First-principles data

DD-RSH-CAM run on 4H-SiC, Re at the C position (Re_C), Wyckoff 2a site, 4-fold coordinated by Si, mean neighbour distance 1.89 Å finished: minimum Re–C interatomic distance in charge state +3 = 2.22 Å, displacement of Re from the lattice site in charge state +3 = 0.98 Å, minimum Re–Si interatomic distance in charge state +2 = 2.22 Å, displacement of Re from the lattice site in charge state +2 = 0.96 Å, minimum Re–Si interatomic distance in charge state +1 = 2.21 Å, displacement of Re from the lattice site in charge state +1 = 0.96 Å